Compound; Symmetry; Case; Method; Result
Cs₃BrI₂; P4/mmm, no. 123; (110) surface plane, 6.3 Å thick film; LDA; theoretical direct gap E_g,dir 3.563 eV
hafnium sulfide (HfS₃); P2₁/m, no. 11; -; PBE+D3(BJ); mean interlayer spacing ⟨d⟩ 8.807 Å